Calculated properties

* AlN (Fm-3m), -0.75% uniaxial strain along [001]: WC electron effective mass 0.40 m0
* rhombohedral SnHgPb3S5 (R3m, #160): DFT-r2SCAN (remark: doubtful) electron effective mass 0.19 m0
* rhombohedral AgBC4PN3 (R3m, #160), +2.4% uniaxial strain along [11-20], other dimensions held: r²SCAN+D3(BJ) (remark: doubtful) electron effective mass 3.54 m0
* triclinic AgNaI6 (P-1, #2), +1.5% biaxial strain in the (001) plane, other dimensions held: GLLB-SC electron effective mass 1.10 m0
* tetragonal CaCu2GeTe4 (I-4, #82): DFT-r2SCAN (remark: doubtful: the gap is so narrow that the bands may be inverted) electron effective mass 0.06 m0
* thortveitite-type Mg2As2O7, -1% uniaxial strain along [010]: DFT-HSE06 electron effective mass 0.41 m0
* rhombohedral ZnHgMg2S4 (R3m, #160): DFT-PBEsol electron effective mass 0.17 m0
* Ga2ScB3N6 (P-62m), on the lattice of Ga2AlB3N6: SCAN (remark: doubtful) electron effective mass 1.35 m0
* rhombohedral Zn3MgS2Te2 (R3m, #160): DFT-PBEsol electron effective mass 0.13 m0
* triclinic Ge6H16O4P2 (P-1, #2): r²SCAN+D3(BJ) (remark: doubtful) electron effective mass 0.61 m0
* monoclinic Sr2SiCN4 (C2/m, #12), -0.8% biaxial strain in the (001) plane: DFT-PBEsol electron effective mass 0.56 m0
* monoclinic As2Sb2Se3Te3 (P2/m, #10): HLE16 electron effective mass 0.16 m0
* Sn3Ge3Cl16 (P1), +4.5% uniaxial strain along [100]: DFT (LDA) electron effective mass 1.24 m0
* C8H9NOSe (P-1), at 1.5 GPa: GAM (remark: doubtful) electron effective mass 3.59 m0
* monoclinic SnBr2I2 (C2/c, #15), at 0.5 GPa: r²SCAN+D3(BJ) (remark: doubtful) electron effective mass 0.82 m0
* tetragonal MoK2OCl5 (I4mm, #107), -2% uniaxial strain along [100]: DFT-r2SCAN (remark: doubtful) electron effective mass 1.86 m0
* cubic Pb2ScTaO6 (Fm-3m): DFT (LDA) electron effective mass 0.26 m0
* monoclinic AlBiB2O6 (C2, #5), +3.38% shear strain between [100] and [010]: GLLB-SC electron effective mass 0.95 m0
* monoclinic Si2C3 (C2/m, #12), +2% uniaxial strain along [100], other dimensions held: TASK electron effective mass 0.54 m0
* α-PbO (P4/nmm): vdW-DF-cx electron effective mass 0.29 m0
* NaCaHfNbO6 (F-43m): DFT-r2SCAN electron effective mass 0.52 m0
* Sn4H6Cl10Ge4 (P-1): MS0 electron effective mass 1.26 m0
* orthorhombic SnZn4Te5 (Imm2, #44): DFT-r2SCAN electron effective mass 0.79 m0
* CH3BrClF (Pnma): TASK (remark: doubtful: the result may have an error that comes from the set-up or the analysis) electron effective mass 4.34 m0
* rhombohedral Ca3SO6 (R-3, #148): WC electron effective mass 0.86 m0
* SrWO4 (P2/c), -1.5% uniaxial strain along [001]: DFT-PBEsol electron effective mass 2.45 m0
* tetragonal Pb2TiCaO6 (P4mm, #99), -0.75% biaxial strain in the (001) plane: DFT-PBEsol electron effective mass 0.41 m0
* monoclinic SnTeS4 (P2/m, #10), +4.5% shear strain between [100] and [010]: HSE06+D3 electron effective mass 0.45 m0
* trigonal Mo2W2SSe7 (P3m1, #156), +0.5% biaxial strain in the (0001) plane: GLLB-SC electron effective mass 0.63 m0
* hexagonal BN: r²SCAN+rVV10 electron effective mass 0.54 m0
* alpha-quartz GeO2, -2% uniaxial strain along [0001]: DFT-PBEsol electron effective mass 0.40 m0
* monoclinic SiO2 (C2/m, #12): DFT-PBEsol electron effective mass 0.66 m0 [experimental value: SiO2 (amorphous): electron mass 0.5 m_e (film, tunnelling effective mass, thermally grown thin oxide, Fowler-Nordheim tunnelling)]